Simulation summary

We ran transition-state theory on r2SCAN+rVV10 on the reaction [C4H9S]* + W(CO)6 → [C4H9S]W(CO)5* + CO at a full inhibitor layer of butanethiol (bound by BuSH → C4H9S* + ½ H2; 6.1 per nm²), less one molecule per cell, on pristine W(110) (1.48 nm² cell, gas at 10 Pa) (remark: not checked against measurements; from a constrained structure, not a true saddle; the reference layer relaxed to a lower form; the top may be a constrained point on the way into the layer; with estimated vibrations) and found that its log10(r_net / s⁻¹) per site at 150 °C, competing reactions neglected is -18.5, its log10(r_net / s⁻¹) per site at 250 °C, competing reactions neglected is -15.7 and its log10(r_net / s⁻¹) per site at 350 °C, competing reactions neglected is -13.7.